Formula & Space group & System & Method & Remark & Surface energy [J m⁻²] \\
\hline
MnP-type nickel monogermanide & - & (010)-oriented surface, 6.9 Å film & vdW-DF-cx & doubtful: it includes the strain energy of another functional's geometry & 1.89 \\
hexagonal Y2Ni2Te & P-6m2, No. 187 & (11-20)-oriented surface, 8.0 Å film & HSE06 hybrid DFT & doubtful: it includes the strain energy of another functional's geometry & 1.06 \\
cubic Hf2CuGa & Fm-3m, No. 225 & (110)-oriented surface, 4.6 Å film & SevenNet-l3i5 (machine-learned potential) & - & 1.32 \\
hexagonal Au5Al & P-62m, No. 189 & (10-10)-oriented surface, 12.9 Å film & DFT (PBEsol) & - & 1.15 \\
trigonal NiCuSb2 & P-3m1, No. 164 & (10-10)-oriented surface, 3.5 Å film & PET-MAD-S 1.6 (machine-learned potential) & - & 0.62 \\
Ba3Sc2Bi4 & C2/m & (010) surface, 9.9 Å film & r2SCAN+SOC & doubtful: it includes the strain energy of another functional's geometry & 0.65 \\
tetragonal Pt4PdCu4 & I4/mmm, No. 139 & (110)-oriented surface, 11.3 Å film & EAM (force field) & - & 2.14 \\
rhombohedral AgCu8 & R-3, No. 148 & (0001)-oriented surface, 6.3 Å film & DFT (PBEsol) & - & 1.68 \\
monoclinic Hf2CuGe2 & C2/m, No. 12 & (001)-oriented surface, 8.6 Å film & r2SCAN meta-GGA & - & 1.81 \\
orthorhombic V3C & Pmmn, No. 59 & (100)-oriented surface, 10.4 Å film & DFT-LDA & doubtful: it includes the strain energy of another functional's geometry & 3.06 \\
Ba2HfOS3 & Immm & (010) surface, 5.0 Å film & HSE06 hybrid DFT & - & 0.52 \\
tetragonal TaPdZn2 & P4/mmm, No. 123 & (110)-oriented surface, 6.1 Å film & HSE06 hybrid DFT & doubtful: it includes the strain energy of another functional's geometry & 1.86 \\
tetragonal TaNb2Mo3 & P4/mmm, No. 123 & (101)-oriented surface, 12.1 Å film & HSE06 hybrid DFT & doubtful: it includes the strain energy of another functional's geometry & 3.25 \\
orthorhombic Zr6IrCu5 & Cmmm, No. 65 & (010)-oriented surface, 6.8 Å film & r2SCAN+SOC & doubtful: it includes the strain energy of another functional's geometry & 1.80 \\
rhombohedral dysprosium oxide fluoride & - & (0001)-oriented surface, 6.3 Å film & r2SCAN meta-GGA & - & 1.09 \\
rhombohedral BaMgAuZn & R3m, No. 160 & (11-20)-oriented surface, 7.0 Å film & PET-OMat-S (machine-learned potential) & - & 0.52 \\